| Compound | Space group | Case | Method | Result |
|---|---|---|---|---|
| Ge3 Pb1 | #186 | - | LAK | density of states within about 0.2 eV of the Fermi level 0.111 states/eV per atom |
| Be5 O6 Zn1 | #8 | +1% biaxial strain in the (001) plane | DFT-PBE | volume 7.9 Å³/atom |